With WC, we obtain for Y3Zr2TiN6 (C2/m, monoclinic) a density of states within about 0.4 eV of the Fermi energy of 0.296 states/eV per atom.